Ba3O9PbZr2 (space group P-3m1)
functional: DFT-PBEsol
remark: doubtful
directional harmonic mean hole mass ⟨1/mh*⟩⁻¹: 1.200 mₑ

BaSr5Se3Te3 (space group Cm)
functional: DFT-PBEsol
directional harmonic mean hole mass ⟨1/mh*⟩⁻¹: 0.388 mₑ
Hill-averaged shear modulus GH: 23.93 GPa
modulus of elasticity (Hill average): 59.63 GPa
maximum phonon frequency at Γ (simulation cell): 151.3 cm⁻¹
mixing enthalpy with respect to R-3m Ba2SeTe and R-3m Sr2SeTe: 6.565 meV per atom
νH: 0.246

InAl5P6 (space group P3m1)
functional: DFT (LDA)
directional harmonic mean hole mass ⟨1/mh*⟩⁻¹: 0.371 mₑ

CdMgP4Si2 (space group I-4)
functional: MS-B86bl
directional harmonic mean hole mass ⟨1/mh*⟩⁻¹: 0.392 mₑ
mixing enthalpy with respect to I-42d MgSiP2 and I-42d CdSiP2: -2.834 meV per atom

Br4Cu2KTl (space group I222)
functional: DFT-HSE06
directional harmonic mean hole mass ⟨1/mh*⟩⁻¹: 1.431 mₑ
Hill-averaged shear modulus GH: 4.20 GPa
modulus of elasticity (Hill average): 11.02 GPa
maximum phonon frequency at Γ (simulation cell): 307.6 cm⁻¹
νH: 0.313
longitudinal sound speed in the polycrystalline material: 1.875 km s⁻¹

cesium orthoborate (space group P63/m)
functional: TASK
remark: doubtful
directional harmonic mean hole mass ⟨1/mh*⟩⁻¹: 5.874 mₑ

Cu2S3Si (space group Imm2)
functional: DFT-r2SCAN
remark: doubtful
directional harmonic mean hole mass ⟨1/mh*⟩⁻¹: 1.204 mₑ

scheelite lutetium orthoniobate (space group I41/a)
functional: TASK
directional harmonic mean hole mass ⟨1/mh*⟩⁻¹: 2.259 mₑ